First-principles data

At the HSE06-D3(BJ)//r2SCAN+rVV10 with a CCSD(T) cluster correction level, the etch step (*Ge)SiF3 + F(g) → *Ge• + SiF4(g) (F• breaking the last Si-Ge back bond, from the Si side; once the site has reacted with 2 F2; Ge in place of two of the site's Si neighbours) on Si(100)-(2×1) slab fully F-capped at the dimers, one F per dimer atom (lateral cell area of 1.18 nm²) (remark: not checked against measurements; other bonds change too) shows a reaction energy at infinite separation of both reactants and products of -4.48 eV, an energy of reaction from the isolated reactants to the adsorbed products, without desorption of -4.89 eV and a ΔE_des of the gaseous product of 0.42 eV.

According to HSE06-D3(BJ)//r2SCAN+rVV10, the reaction MoCl5 → MoCl4* + Cl* at a full inhibitor layer of acetylacetone (enol) (bound by Hacac + OH* → C5H7O2* + H2O; 2.8 per nm²), less one molecule per cell, on OH-terminated wz-CoO(0001), 5.7 bridge-bonded OH per nm², a model for cobalt's native oxide (lateral cell area: 1.40 nm²) (remark: not checked against measurements; a product has no bond to the surface, and might desorb; a surface atom is drawn up, over an unknown barrier) has a ΔE, separated reactants → adsorbed products of -3.90 eV.

At the optB88-vdW//rev-vdW-DF2 level, CH2CHCC* dissociation to CHCHCC* + H* on the CoAl(110) surface exposing both Al and Co (remark: not checked against measurements) shows a Δ_rE for separately adsorbed species of -0.41 eV.

According to optB88-vdW//rev-vdW-DF2, the reaction Rh(acac)* → Rh(CH3C(O)CHC(CH2)O)* + H* on Rh(211) (acac: acetylacetonate) (remark: this method puts whole depositions too far uphill) has a Δ_rE for separately adsorbed species of -0.50 eV.

According to r2SCAN+rVV10//rev-vdW-DF2, the reaction Al(C2H5)Cl* → AlCl* + C2H5* on Al/Rh-terminated RhAl(110) (remark: this method puts whole depositions too far uphill) has a Δ_rE for separately adsorbed species of 0.07 eV.

At the optB88-vdW//r2SCAN+rVV10 level, the reaction [CH3O3S]* + Ru(tmm)(CO)3 → [CH3O3S]Ru(tmm)(CO)2* + CO (Ru(tmm)(CO)3 = tricarbonyl(trimethylenemethane)ruthenium) at a full inhibitor layer of methanesulfonic acid (bound by MeSO3H + OH* → CH3SO3* + H2O; 3.4 per nm²), less one molecule per cell, on amorphous SiO2 film surface with an areal OH density of 4.1/nm² (lateral cell area: 1.45 nm²) (remark: not checked against measurements; one patch of a glass that a learned potential made; the slab has a lower form) shows a ΔE, separated reactants → adsorbed products of 0.56 eV and a reaction energy including product desorption, relative to the separated reactants of 0.94 eV.

According to RPBE//r2SCAN+rVV10, the reaction O-H* + Si(nPr)(OMe)3 → O-Si(nPr)(OMe)2* + MeOH (Si(nPr)(OMe)3 = trimethoxy(propyl)silane) on O-covered TiN(111) (1 ML O in the sites the next N layer would occupy), 1/3 of the O carrying H (lateral cell area: 0.93 nm²) (remark: not checked against measurements) has a ΔE, separated reactants → adsorbed products of 0.41 eV, a reaction energy including product desorption, relative to the separated reactants of 0.47 eV and an energy required to desorb the gaseous product of 0.06 eV.

According to rev-vdW-DF2, the reaction CH3CHCH* → CH3CCH* + H* on Al-terminated θ-CuAl2(001) (remark: not checked against measurements) has a Δ_rE for separately adsorbed species of 0.64 eV.

At the rev-vdW-DF2 level, SiO* → O* + Si* on O-precovered Mo(110) (10.7 O atoms/nm²) (simulation cell of 1.12 nm² in the surface plane) (remark: not checked against measurements; the layer has a lower arrangement that the search missed) shows a Δ_rE for separately adsorbed species of -0.34 eV.

At the optB88-vdW//rev-vdW-DF2 level, CH3CH(CH3)NCHCNCH(CH3)CH3* dissociation to CH3CH(CH3)NCCHNC(CH3)CH3* + H* on the CoSi(100) surface exposing both Co and Si (remark: not checked against measurements) shows a Δ_rE for separately adsorbed species of 0.55 eV.

At the optB88-vdW//r2SCAN+rVV10 level, the reaction O-[C6H11]* + MoO2Cl2 → O-MoOCl2(O[C6H11])* at a full inhibitor layer of 3-hexyne (bound by hexyne + H* → C6H11*; 2.7 per nm²) on amorphous TiO2 film surface with an areal OH density of 4.1/nm² (lateral cell area: 1.46 nm²) (remark: not checked against measurements; one patch of a glass that a learned potential made) shows a ΔE, separated reactants → adsorbed products of -0.57 eV.

According to ωB97M-V//r2SCAN+rVV10, the ligand transfer F* + TiCl4 → Cl* + TiFCl3, which hands Cl to a top Al atom (originally bonded to 3 O and 3 F) on F-terminated α-Al2O3(0001) (15.3 F/nm²) (lateral cell area of 1.37 nm²) (remark: not checked against measurements; a surface atom is also pulled from its site) has an energy of reaction from the isolated reactants to the adsorbed products, without desorption of 1.32 eV.

At the RPBE//rev-vdW-DF2 level, the surface reaction CHCHCCH_ads → CHCCHC_ads + H_ads on single-crystal Ir(211) (remark: not checked against measurements) shows a Δ_rE for separately adsorbed species of -0.08 eV.

According to optB88-vdW//rev-vdW-DF2, the reaction PtCl2(CO)2* + SiI3* → PtCl(CO)2* + SiClI3* on Si-terminated PtSi(011) (axes b < a < c) (remark: this method puts whole depositions too far uphill; a pose with a barely broken bond is lower; a bond is so stretched that an adsorbate may be little more than its pieces) has a Δ_rE for separately adsorbed species of 0.28 eV.

At the RPBE//rev-vdW-DF2 level, the elementary step CCCC* → CCC* + C* on RuAl(100) with Al termination (remark: not checked against measurements) shows a Δ_rE for separately adsorbed species of 0.96 eV.

According to r2SCAN+rVV10//rev-vdW-DF2, the reaction Ni(cyclo[C(CHCH3)CHCHCHCH])* → Ni* + cyclo[C(CHCH3)CHCHCHCH]* on Ni/Si-terminated NiSi(111) (remark: this method puts whole depositions too far uphill) has a Δ_rE for separately adsorbed species of 0.54 eV.

At the optB88-vdW//rev-vdW-DF2 level, the reaction SiHCl* → SiH* + Cl* on Ru/Si-terminated CsCl-type RuSi(110) (remark: not checked against measurements) shows a Δ_rE for separately adsorbed species of 0.62 eV.

At the r2SCAN+rVV10//rev-vdW-DF2 level, the surface reaction CH3CH(CH2)NCHCNC(CH2)CH2_ads → CH3CH(CH)NCHCNC(CH2)CH2_ads + H_ads on single-crystal Ni(111) (remark: not checked against measurements; its magnetic state may differ from rev-vdW-DF2's) shows a Δ_rE for separately adsorbed species of -0.12 eV.

According to RPBE//rev-vdW-DF2, the formation of Mo(CO)* and NH3* from Mo(NH3)(CO)* on the Mo/N-terminated (001) facet of β-phase Mo2N (remark: this method puts whole depositions too far uphill; the program warned about an electronic state) has a Δ_rE for separately adsorbed species of 0.41 eV.

At the rev-vdW-DF2//r2SCAN+rVV10 level, the etch step (*Ge)GeF3 + H2O(g) → *GeH + GeF3(OH)(g) (H2O breaking the last Ge-Ge back bond; once the site has reacted with 2 HF) on H-Ge(100) surface (2×1, 1 H on each dimer atom) (periodic slab with a lateral area of 1.28 nm²) (remark: not checked against measurements; may include the relief of strain in an etched pit) shows an energy of reaction for infinitely separated reactants and products of 0.70 eV, a ΔE_rxn from isolated reactants to adsorbed products (before desorption) of 0.30 eV and a desorption energy E_des of the volatile product of 0.41 eV.

According to r2SCAN+rVV10//rev-vdW-DF2, the ligand dissociation step AlH(Me-amd)(ad) → AlH(ad) + Me-amd(ad) on ruthenium (0001) (Me-amd: N,N'-dimethylacetamidinate) (remark: this method puts whole depositions too far uphill) has a Δ_rE for separately adsorbed species of 0.24 eV.

According to optB88-vdW//rev-vdW-DF2, RhF6(ad) + SiH3(ad) → RhF5(ad) + SiH3F(ad) on RhSi(011) (MnP prototype, Si termination, b < a < c) (remark: this method puts whole depositions too far uphill) has a Δ_rE for separately adsorbed species of -1.77 eV.

According to optB88-vdW//rev-vdW-DF2, CoSi2(110), Co/Si-terminated: cyclo[CH(SiH3)CHCHCHCH]* → cyclo[CH(SiH2)CHCHCHCH]* + H* (remark: not checked against measurements) has a Δ_rE for separately adsorbed species of -0.66 eV.

At the optB88-vdW//r2SCAN+rVV10 level, the reaction Hf(NMe2)4 → C8H23HfN4* + H* (by C-H scission; Hf(NMe2)4 = tetrakis(dimethylamido)hafnium) at a full inhibitor layer of trichloro(propyl)silane (bound by Si(nPr)Cl3 → SiC3H7Cl2* + Cl*; 2.0 per nm²) on bare Cu(111) (1.48 nm² cell) (remark: not checked against measurements; the inhibitors move aside, over an unknown barrier) shows a ΔE, separated reactants → adsorbed products of -1.12 eV.